{"formula": "InGaZnO4 (amorphous)", "case": "O atom (neighbours Ga at 1.88 Å (which has 4 O), Zn at 1.97 Å (4 O), In at 2.06 Å (4 O); 2.78 Å from the defect) at an O vacancy (charge +2; the missing O was bonded to 3 In and 1 Ga; nearest metals Ga at 2.1 Å, In at 2.3 Å, In at 2.4 Å, In at 2.5 Å and Zn at 3.1 Å), 1 eV broadening, energy scale calibrated to ZnO's measured peak", "xc": "r²SCAN with a full core hole", "remark": "not checked against measurements; a learned potential made the glass; includes a lasting rearrangement of the glass", "peak cross-section of the O K-edge absorption (1st of 2 peaks) [Mb]": 1.18, "peak cross-section of the O K-edge absorption (2nd of 2 peaks) [Mb]": 0.82}